Simulation summary

formula; system; theory; remark; result
F adatom on a bare Ni(100) slab; coverage of 1.04 × 10¹⁴ cm⁻²; r2SCAN+rVV10; -; shortest bond from adsorbate F to surface Ni 2.14 Å
CH3F on an initially clean (010) face of NiSi, orthorhombic Pnma cell, shortest axis b; non-dissociative adsorption, θ = 0.89 nm⁻²; r2SCAN+rVV10; "the thin slab distorts; the surface is metastable, as it has a lower form"; "shortest bond from adsorbate F to surface Ni 2.30 Å; largest change in C-F bond length on adsorption 0.026 Å; largest change in C-H bond length on adsorption -0.002 Å"